Calculated properties

r2SCAN with HSE06 band edges predicts that the point defect Bi$_{Rb}$ in monoclinic RbBiCr$_4$O$_{14}$ [P2$_1$/c, No. 14] (remark: further charges may be stable) has a zero-phonon line (ZPL) for hole capture at q = +1 of 2.21 eV, a relaxation energy E$_{rel}$ (hole capture, initial charge +1) of 0.74 eV, an average phonon energy ⟨ħω⟩ for hole trapping at a defect of charge +1 of 79 meV, a classical activation barrier to radiationless hole capture at a centre of charge +1 of 0.74 eV, an E$_{em}$ (radiative h⁺ capture, initial charge +1) of 1.48 eV and a FWHM at 300 K of the luminescence from hole capture by a centre of charge +1 of 0.60 eV.